- SrNiCoF6 in P-31c, at 300 K: r2SCAN+U cubic-to-harmonic force ratio in percent at classical thermal displacements 23, percent 4-phonon contribution to τ⁻¹ of heat-carrying phonons 11, tunnelling contribution as a percentage of thermal conductivity 11